r²SCAN predicts that Ca2CuZn4Ga3 (P-4m2) has a permittivity at 633 nm (ε1) of -6.8 and a permittivity at 633 nm (ε2) of 13.